Calculated properties

With rev-vdW-DF2, we obtain for the reaction IrCp(CO)2* → Ir(cyclo[CCHCHCHCH])(CO)2* + H* on Ir(211) precovered with 7.7 NH per nm² (1.82 nm² cell) a C–H distance in the transition state, breaking bond of 1.44 Å, a magnitude of the imaginary frequency at the transition state in the rigid-slab approximation of 650 cm-1, a net Bader charge of the adsorbate at the transition state of -0.62 e and a change in forward activation energy on including zero-point energy of -0.15 eV. Calculations on the reaction Ru(hfac)2(CO)2* → Ru(CF3C(O)CC(CF3)O)(hfac)(CO)2* + H* on Ru(0001) precovered with 23.9 B per nm² (1.59 nm² cell, hfac: hexafluoroacetylacetonate) with rev-vdW-DF2 (remark: the barrier may be too high, as the path starts above the reactants' lowest state; the search may have missed a lower arrangement of the layer) yield a C–H distance in the transition state, breaking bond of 1.45 Å, a magnitude of the imaginary frequency at the transition state in the rigid-slab approximation of 1127 cm-1, a net Bader charge of the adsorbate at the transition state of -1.61 e and a change in forward activation energy on including zero-point energy of -0.18 eV. With rev-vdW-DF2, we obtain for (CH₃)₂NNH₂* → CH₃N(CH₂)NH₂* + H* on Mo(110) precovered with 10.7 NH/nm² (simulation cell of 1.12 nm² in the surface plane) a C–H distance in the transition state, breaking bond of 1.47 Å, a magnitude of the imaginary frequency at the transition state in the rigid-slab approximation of 1037 cm-1, a net Bader charge of the adsorbate at the transition state of -0.30 e and a change in forward activation energy on including zero-point energy of -0.12 eV. With rev-vdW-DF2, we obtain for the reaction Rh(C2H4)2(Cp)* → Rh(cyclo[CCHCHCHCH])(C2H4)2* + H* on Rh(211) precovered with 1.7 (Cp) per nm² (1.78 nm² cell) (remark: the layer rearranges into a higher form than its reference, and a lower one may exist; the search may have missed a lower arrangement of the layer) a C–H distance in the transition state, breaking bond of 1.62 Å, a magnitude of the imaginary frequency at the transition state in the rigid-slab approximation of 835 cm-1, a net Bader charge of the adsorbate at the transition state of -0.46 e and a change in forward activation energy on including zero-point energy of -0.17 eV.